Calculated properties

When the (001) face of monoclinic Ge₃₀Sb₇ [#10] is calculated with r²SCAN+rVV10, the work function Φ is 4.60 eV.
When the (112̄6) face of rhombohedral Ti₅Fe₂Ru₈Sn₂Si₃ [#166] is calculated with r²SCAN+rVV10, the work function Φ is 4.24 eV.
We ran r2SCAN on the (001) face of orthorhombic Mn₅GeSi₂ [#63] and found that its work function Φ is 4.10 eV.
We ran r2SCAN on the (511) surface of Ti2Ir2PtZn [Cmmm] and found that its work function Φ is 4.34 eV.
We ran r2SCAN on the (0001) face of hexagonal Nb₃Mo₂Si₃C [#193] and found that its work function Φ is 4.12 eV.
We ran r2SCAN on the (111) face of tetragonal Y₄Sb₃O [#129] and found that its work function Φ is 3.53 eV.
When the (102̄) face of monoclinic Ti₃BN [#11] is calculated with r2SCAN, the work function Φ is 4.65 eV.
We ran r2SCAN on the (001) face of tetragonal Li₂Ni₂Al₃ [#139] (treated as non-magnetic) and found that its work function Φ is 2.81 eV.
When the (110) face of cubic CoCuAl₂ [#225] is calculated with r2SCAN, the work function Φ is 4.76 eV.
We ran r²SCAN+rVV10 on the (0001) face of trigonal Bi₂Se [#164] and found that its work function Φ is 5.13 eV.
We ran r2SCAN on the (01-12) surface of ScTi2Tc4 [R-3m] and found that its work function Φ is 3.16 eV.
We ran r2SCAN on the (001) face of tetragonal Ti₂Cu₂GeSi [#129] and found that its work function Φ is 3.52 eV.